[r²SCAN] TlHg2Ca [P4/mmm, #123]: magnetic moment = 0.0 μ_B/atom
[r²SCAN+rVV10] CmBO3 [Pna21]: average volume per atom = 11 Å3/atom
[r²SCAN] TiMgSrO4 [Pnma, #62]: crystal density = 4.52 g/cm³, cohesive energy = 5.95 eV atom⁻¹
[HSE06] cesium cyanide [R3m, #160]: calculated min. direct gap = 7.07 eV
[r²SCAN] Mn6CoAl3 [R-3m]: average volume per atom = 14 Å3/atom
[HSE06+D3] alpha-Hg3S2Cl2 [I213]: calculated electronic band gap = 3.1 eV [measured: band gap 2.56 eV (indirect)]
[r²SCAN] Al9Au3Zr4 [R32, #155]: crystal density = 7.18 g/cm³, energy above the lowest-energy combination of other phases = 23 meV per atom, cohesive energy = 4.69 eV atom⁻¹, Fermi-level density of states = 0.25 per eV per atom
[HSE06] WZrCs2N4 [I-4, #82]: calculated min. direct gap = 3.06 eV
[PBE] Li2IBr [R3, #146]: bulk elastic modulus = 7 GPa
[r²SCAN] YNi2Ge2 [I4/mmm], (103) surface, no spin: work function = 4.2 eV
[HSE06+D3] Pd3IBr5 [P1, #1]: magnetic moment = 0.0 μ_B/atom
[optB86b-vdW] ZrPdSrSe3 [Cmcm, #63]: average volume per atom = 22 Å3/atom
[r²SCAN] HfTeSe [P3m1]: heat of formation = -1.3 eV atom⁻¹
[r²SCAN] UFe2Si2 [I4/mmm]: maximum local magnetic moment = 2.53 Bohr magnetons, spontaneous magnetization = 0.32 T, unsigned degree of spin polarisation at EF = 21 %, lowest energy among non-FM spin configurations, referenced to FM = -5 meV per magnetic atom
[r²SCAN] Be5Sc [P6/mmm, #191]: crystal density = 2.39 g/cm³, energy above the lowest-energy combination of other phases = -36 meV per atom, cohesive energy = 4.05 eV atom⁻¹, Fermi-level density of states = 0.24 per eV per atom [measured: density 2.381 g/cm³ (X-ray density)]
[r²SCAN] GaLiRb2F6 [Fm-3m, #225]: shear modulus μ = 21.7 GPa, E-modulus = 57 GPa
[r²SCAN] LiScGeO4 [Pnma]: crystal density = 3.95 g/cm³, energy above the lowest-energy combination of other phases = 5 meV per atom, cohesive energy = 5.67 eV atom⁻¹
[r²SCAN] magnesium nickel hydride [Imm2, #44]: calculated electronic band gap = 0.6 eV [measured: Mg2NiH4 (low-temperature monoclinic, C2/c): band gap 1.68 eV (powder, resistivity and reflection)]
[HSE06] NiSiS [Pca2_1, #29]: calculated min. direct gap = 1.20 eV
[r²SCAN+D3] silane [I-43m, #217]: crystal density = 0.81 g/cm³, energy above the lowest-energy combination of other phases = 6 meV per atom
[r²SCAN] Ir3La [R-3m, #166]: magnetic moment = 0.0 μ_B/atom
[r²SCAN] Sn2VScLi2 [P-3m1, #164]: average volume per atom = 19 Å3/atom
[HSE06] NaAg(NO2)2 [C2/m]: calculated electronic band gap = 3.0 eV
[r²SCAN] FeCuS4 [P2_1/c, #14]: crystal density = 4.70 g/cm³, energy above the lowest-energy combination of other phases = 40 meV per atom, cohesive energy = 3.72 eV atom⁻¹, Fermi-level density of states = 0.32 per eV per atom